AlSc (Pm3̄m, no. 221), Mg impurity, rich limits set by the pure elements or spontaneous vacancies, ignoring other compounds; PBEsol on r2SCAN geometries (remark: the same calculation in r2SCAN missed its lab check; this route is in doubt); activation energy for Sc-vacancy-mediated diffusion at equilibrium under Sc-rich conditions, referenced to the most stable site: 4.13 eV; equilibrium Ea for Al-vacancy-assisted diffusion from the ground-state site, Sc-rich: 3.31 eV; equilibrium Ea for Sc-vacancy-assisted diffusion from the ground-state site, Al-rich: 1.96 eV; activation energy for Al-vacancy-mediated diffusion at equilibrium under Al-rich conditions, referenced to the most stable site: 4.88 eV